| crystal | system | method | remark | result |
|---|---|---|---|---|
| gaseous bis(ethylcyclopentadienyl)magnesium (Mg(EtCp)2) | C atom (bonded to H, 2 C and Mg; C-C 1.42 Å, C-Mg 2.31 Å; one of 4 alike), isolated-molecule calculation | r²SCAN on r²SCAN+rVV10 geometries | - | C Bader charge (ground state) -0.23 e; QTAIM charge of C in the presence of the core hole, including the hole's charge -1.29 e |
| pseudomorphic platinum on a bare TaC (100) surface | - | PBEsol | the same calculation in r2SCAN+rVV10 missed its lab check on wetting; the program warned about an electronic state | average energy per atom to desorb the whole first monolayer as free atoms 5.91 eV |
| bare Ru(0001) surface | reaction Hf(MeCp)2Me(OMe) → C14H19HfO* + H* (by C-H scission; Hf(MeCp)2Me(OMe) = methoxo(methyl)bis(methylcyclopentadienyl)hafnium) at a full inhibitor layer of butanethiol (bound by BuSH → C4H9S* + ½ H2; 5.7 per nm²), less one molecule per cell,, 1.57 nm² supercell | rev-vdW-DF2//r²SCAN+rVV10 | not checked against measurements | E(adsorbed products) − E(separated reactants) 1.11 eV |
| clean C54-TiSi2(001) surface | reaction HfCl4 → HfCl3* + Cl* at a full inhibitor layer of aniline (bound by aniline → C6H6N* + H*; 4.5 per nm²), less one molecule per cell,, surface cell area 1.57 nm², p = 10 Pa | transition-state theory on rev-vdW-DF2//r²SCAN+rVV10 | not checked against measurements; from a constrained structure, not a true saddle; the inhibitors move aside, over an unknown barrier; the slab has a lower form; the top may be a constrained point on the way into the layer; with estimated vibrations | log10 of the rate constant from the adsorbed state in s⁻¹ at 250 °C 6.8 |